Computed values

MoOCl₃ adsorbed on Si-precovered Mo(110) with 10.7 Si atoms per nm², simulation cell of 1.12 nm² in the surface plane by rev-vdW-DF2 (remark: the surface itself rearranges) => shortest Mo–Si bond length between adsorbate and surface 2.37 Å, shortest bond between an Mo atom of the adsorbate and an Mo atom of the surface 2.87 Å, shortest Cl–Si bond length between adsorbate and surface 2.15 Å, shortest O–Si bond length between adsorbate and surface 1.79 Å, shortest O–Mo bond length between adsorbate and surface 2.17 Å, max. Mo-Cl bond length (adsorbate) 2.71 Å